Computed values

Task: estimate the RPBE result for interstitial F at the Σ9 (221)[1-10] symmetric tilt grain boundary in fluorite CoSi2 (GB solute coverage = 0.79 atoms nm⁻²) (remark: not checked against measurements).
Answer: segregation energy from the same sort of site in bulk CoSi2 (negative if bound) (most stable site) -0.46 eV